| Crystal | Functional | Adsorbate net charge from Bader charge analysis [e] | ΔΦ upon adsorption (1 adsorbate per 1.16 nm²) [eV] | top harmonic vibrational frequency of the adsorbed species [cm⁻¹] |
|---|---|---|---|---|
| CCCHO* on Rh(100) | rev-vdW-DF2 | -0.87 | -0.16 | 3009 |